KAg2PS4 [I-42m] by HSE06@PBE → computed lowest direct bandgap 2.762 eV
In2AlSb3 [P3m1], +2% uniaxial strain along [11-20], other dimensions held by DFT-PBEsol → computed lowest direct bandgap 0.206 eV
WZn6TeN8 [Pm], uniaxial strain ε = +2.4% along [001] by DFT-PBE → computed lowest direct bandgap 1.280 eV
ordered Mg0.5Zn0.5Al2O4 [F-43m], +3.6% isotropic strain within the (001) plane by TPSS → computed lowest direct bandgap 4.070 eV
silver thiogallate [R3m] by HSE06@PBE → computed lowest direct bandgap 1.739 eV [measured: AgGaS2 (I-42d): band gap 2.7 eV (300 K, thermal gap)]
carbon [R-3] by hybrid DFT (HSE06) → computed lowest direct bandgap 6.029 eV [measured: C (diamond, Fd-3m): smallest direct gap 7.12 eV (onset of direct absorption, natural diamond, optical absorption)]
ordered Ge0.875Si0.125 [Cm] by GFN1-xTB (tight binding) → computed lowest direct bandgap 0.176 eV
ordered CdTe0.75Se0.25 [P-43m] by HSE06@PBE → computed lowest direct bandgap 1.326 eV